At the ωB97M-V/SMD//B3LYP-D4 with no outer waters level, Bi(C₂H₈N₂)₂(H₂O)₄³⁺ (aq) (distorted dodecahedral, singlet, ligand bound by 4 amine N; ligand, in any protonation state: ethylenediamine) shows an orbital energy of the HOMO of -10.020 eV, an ε_LUMO (orbital may be diffuse) of 0.411 eV, a continuum solvation energy of -1651.9 kJ mol⁻¹ and a dipole moment (origin at the center of mass) of 2.00 D.
According to HSE06, substitutional vanadium at the Sn site in free-standing monolayer 1T-SnS₂ has an equilibrium charge state at midgap of -1 e, a maximum stable charge state of 1 e and a minimum stable charge state of -1 e.
At the r2SCAN with semicore states level, an O atom (bonded to 3 Ga at 1.81 to 2.05 Å) (the lower in coupling of 2 such) in Ga₂O₃ with an amorphous structure (melt-quench model no. 8, without defects) (remark: such values missed their lab check; a learned potential made the glass) shows a C_Q (e²qQ/h) of ¹⁷O of 4.93 MHz.
According to ωB97M-V//ωB97X-D3(BJ), the gas-phase protolysis Ru(CH3)Cp(CO)2 + CH3OH → Ru(CH3O)Cp(CO)2 + CH4 (remark: this method missed its lab check on activation energies) has a relative enthalpy ΔH of the singlet TS in step 1 of 2 at 298 K (separated reactants as zero) of 152.2 kJ mol⁻¹.
According to HSE06, an aluminum atom occupying a silicon lattice site paired with a boron atom occupying a silicon lattice site in beta-Si₃N₄ (lowest-energy configuration for each charge state) (remark: not checked against measurements) has a relaxation volume in charge state 0 of -0.4 Å³, a slope of the defect formation energy versus biaxial strain in the (001) plane (tensile positive) for charge state 0 of -207 meV/%, a strain derivative of the defect formation energy for uniaxial stress along [100] (tensile strain positive), charge state 0, minimum over defect orientations of -136 meV/% and a dE_f/dε for uniaxial stress ∥ [100] (ε > 0 in tension, q = 0, max. over orientations) of 21 meV/%.
According to r²SCAN, Ru at the Σ5 (001) twist grain boundary in fcc Ir (substituting for Ir, 1.35 solute atoms per nm²) has a nearest-neighbour Ru–Ir spacing (minimum) of 2.64 Å, a Ru solute Bader net charge of 0.40 e and a segregation-induced normal expansion of the grain boundary, relative to the undecorated boundary of -0.01 Å.
According to r²SCAN, an O atom (neighbours Zn at 1.90 Å (which has 4 O), Zn at 1.92 Å (4 O), Zn at 2.02 Å (5 O), Zn at 2.16 Å (5 O); 3.2 Å from the defect) at interstitial H (charge -1; as H on metal; nearest metals Zn at 1.7 Å, Ga at 1.7 Å, Ga at 3.2 Å, Ga at 3.3 Å and Ga at 3.4 Å) in amorphous Ga-Zn oxide (Ga:Zn = 2:1) (remark: such values missed their lab check; a learned potential made the glass; usually not the lowest form at this charge; includes a lasting rearrangement of the glass) has a C_Q (e²qQ/h) of ¹⁷O of 2.43 MHz and a quadrupolar asymmetry parameter η_Q of 0.19.
At the r2SCAN molecular dynamics level, one impact of a neutral 5 eV H atom on clean W(110) surface (perpendicular impact on a slab at 0 K, lateral offsets of 0.87 Å from an uppermost W and 0.84 Å from W lying 2.1 Å below the top, depth positive below the highest host atom) (remark: one trajectory, not a mean; leaves out the loss to the electrons, which may be larger) shows a PE gain (t = 9.5 fs) of -1.22 eV, a PE gain (t = 11.5 fs) of 0.26 eV, a PE gain (t = 16.7 fs) of -2.16 eV, a PE gain (t = 21.9 fs) of -1.36 eV, a PE gain (t = 29.7 fs) of -0.22 eV and a PE gain (t = 35.8 fs) of -0.05 eV.
At the PBEsol on r2SCAN geometries level, the recoil ejection of O from the surface of bare (110) surface of rutile TiO₂ (1.15 nm² slab at 0 K, outermost O launched along the outward normal, 2 bonds to substrate Ti) (remark: not checked against measurements) shows an energy cost of removing a neutral oxygen atom with all atomic positions fixed of 8.54 eV.
At the rev-vdW-DF2 level, the band of the C-H stretch of CH2 bonded to C and N (the higher in wavenumber of 2 such; one mode per cell) at the reacting site after the step Hf(NEtMe)4 → Hf(NEtMe)3* + NEtMe* on Ge(100)-p(2×2) (clean, buckled dimers) (1.3 nm² surface cell) (remark: not checked against measurements; the product may have lower forms) shows an IR intensity per cell with the field normal to the surface of 1.5 km/mol.
At the DD-PBE0 on HSE06 geometries level, a lanthanum atom occupying a hafnium lattice site paired with the lithium interstitial in baddeleyite-type HfO₂ (spin-1/2 center with charge +1 and roughly C1 symmetry) shows an integrated spin density summed over all Hf sites of -0.03 electrons, an integrated spin density summed over all La sites of 0.01 electrons, an integrated spin density summed over all Li sites of 0.00 electrons and an integrated spin density summed over all O sites of 1.02 electrons.
According to B3LYP-D4/C-PCM, the first transition state in the aqueous cleavage of the Si-N bond of SiH(OH)2-NHSiH3 (a cluster model of silicon nitride) by F⁻ with NH4⁺ (3 further explicit waters, etchant at 1 mol/L, its parts already together, associative path; at this point: Si-F forms) has a Si–N(leaving group) distance of 1.739 Å, an imaginary frequency magnitude of 79 cm⁻¹, an incipient Si–F bond length of 2.268 Å and a ∠(forming bond, bond to LG) of 80 deg.
According to rev-vdW-DF2, the reaction MoHCp2* → MoH(Cp)* + (Cp)* on Mo(111) has a modulus of the imaginary harmonic frequency of the transition structure on a rigid slab of 105 cm⁻¹, a q_Bader(ads) at the TS of -1.43 e and a ZPVE correction to the forward barrier height of -0.09 eV.
At the r2SCAN+rVV10 level, a substrate-free ZrO₂ film 6 cation layers thick, cut parallel to the (100) plane of the antipolar Pbca crystal (10.1 × 5.3 × 5.1 Å cell setting, surface peroxide formed by adding 2 O per face per 27 Å² cell) (remark: not checked against measurements; the bare film is only metastable) shows an E_ads per O bound as peroxide (vs. bare film + O₂, negative if favorable) of 0.090 eV and an ionization potential change ΔI compared with the bare slab (bulk valence band top to vacuum level, both faces averaged) of 1.66 eV.
At the ωB97M-V//ωB97X-D3(BJ) level, the gas-phase dissociative ionization e⁻ + In(NH2)(NHtBu)2 → In(NH2)(NHtBu) + NHtBu⁺ (rearranged) + 2 e⁻ (remark: not checked against measurements) shows a reaction threshold energy from thermochemistry at 0 K of 7.78 eV.
At the r²SCAN level, the substitutionally Ru-doped Σ5 (310)[001] symmetric tilt GB in fcc Cu (0.20 nm² of GB area per Ru atom, stretched perpendicular to the GB plane at 0 K, in-plane lattice parameters fixed, bicrystal of 40 sites, 3.6 Å minimum width, GBs 12 Å apart, strain measured from the undoped bicrystal length, tension taken as positive) shows a normal stress at 0% strain of 0.8 GPa, a normal stress at 3% strain of 6.1 GPa, a normal stress at 6% strain of 10.4 GPa, a normal stress at 9% strain of 13.9 GPa, a normal stress at 12% strain of 16.7 GPa and a normal stress at 15% strain of 17.8 GPa.
According to r2SCAN-D4/SMD//B3LYP-D4, the aqueous oxidation of the Si-H bond of SiH2(CH3)-H (a cluster model of hydrogen-rich SiC or SiCO) by H2O2 (3 further explicit waters, etchant at 1 mol/L, one-step oxidation) (remark: this method missed its lab check; the change with temperature is unreliable) has a base-10 logarithm of the per-bond Eyring rate in s⁻¹ at 80 °C and an etchant concentration of 1 mol L⁻¹ of -4.0.
At the rev-vdW-DF2 level, MoI₄ adsorbed on Si-terminated tetragonal MoSi₂(112) precovered with 4.0 N(CH₃)₂ per nm² (supercell area of 1.24 nm²) (remark: it may split as it lands) shows a q_Bader(ads) of -0.23 e, an adsorption-induced work function change of 0.84 eV and a highest-frequency harmonic mode of the adsorbate of 249 cm⁻¹.
According to PBEsol on r2SCAN geometries, an interstitial Ge atom in organosilicate glass (SiCOH) with one methyl per three Si atoms (q = 0 e, averaged over the simulation cells) (remark: not checked against measurements; the glass is a bond-switching model) has an energy barrier to migrate 10 Å from the most stable site of 2.49 eV.
According to rev-vdW-DF2, a bilayer of α-In2Se3-type In2Te3 (fourfold side up) on α-In2Se3-type In2Te3 (fourfold side down) in AbBcA AbCcA stacking (sites lettered from the bottom, anions in capitals) (remark: not checked against measurements; a layer's own planes slip at some shifts, so it may keep its form only by symmetry; sensitive to the choice of valence shells) has an interlayer spacing d (between the facing atomic planes) of 4.064 Å.
According to r²SCAN, an O atom (bonded to 1 In, 1 Ga and 1 Zn; 2.36 Å from the defect) at interstitial H (charge -1; as a hydroxyl; nearest metals Ga at 2.5 Å, In at 2.6 Å, In at 2.7 Å, Zn at 2.8 Å and In at 2.8 Å) in In-Ga-Zn oxide (amorphous, 3:1:1 metal atomic ratio) (remark: not checked against measurements; a learned potential made the glass; it may ionize in a larger cell; metals trap two of the electrons, and in HSE06 such forms are almost never as stable as charge +1; without the cell's charged background, about 0.2 eV higher per unit of positive charge; with the core hole its sign may differ) has an initial-state O 1s core-level binding energy shift relative to the O average in the defect-free film of -0.06 eV and a ΔE_B(O 1s, initial state) with respect to the same site in the defect-free cell of -0.08 eV.
According to LDA, the 8-formula-unit CaTiO₃ perovskite supercell with 2 Bi substituted for Ca and 2 Sc for Ti (one quasirandom arrangement, vanishing stress tensor, sp. gr. P1, pseudocubic directions labeled so that a ≤ b ≤ c) (remark: the same calculation in PBEsol on the r2SCAN+rVV10 structure missed its lab check) has an ε_∞ along a of 6.08, an ε_∞ (E ∥ b) of 6.19 and a clamped-ion dielectric constant in the c direction of 6.08.
According to r2SCAN on HSE06 geometries, a lanthanum atom occupying a zirconium lattice site paired with a tungsten atom occupying a hafnium lattice site in ordered Hf₀.₅Zr₀.₅O₂ (Pc, monoclinic) (polar orthorhombic phase, Hf and Zr in alternate (001) planes, charge -1, spin 1, about C1 symmetry, nucleus: La with 8 O at 2.24 to 2.90 Å, part of the defect, 3.76 Å from the atom with the most spin) has a local spin population from Voronoi analysis of 0.007 electrons.
According to r²SCAN, the ruthenium interstitial in orthorhombic Si₂CN₄ (Aea2, orthorhombic) has a d_min(Ru–N), q = +3 of 2.07 Å, a d_min(Ru–N), q = +1 of 2.15 Å, a d_min(Ru–N), q = 0 of 2.10 Å, a d_min(Ru–C), q = -2 of 1.92 Å, a d_min(Ru–C), q = -3 of 2.01 Å and a d_min(Ru–C), q = -4 of 1.98 Å.